When Ge migration along Si⁴⁺-O-Si⁴⁺ in amorphous SiO₂ containing an oxygen vacancy (across site 28, Si-O-Si angle 136°) is calculated with HSE, the ΔEf referenced to the same atom in the Si crystal is 4.63 eV, the reaction energy of the hop is 0.450 eV and the migration barrier is 0.76 eV.